Task: estimate the PBEsol result for In2SeS in Pmn21 (2 + 2 superlattice) (remark: doubtful: it relaxed to a cell whose proportions differ from the given one's by over 8%).
Answer: volume per atom 24 Å³ per atom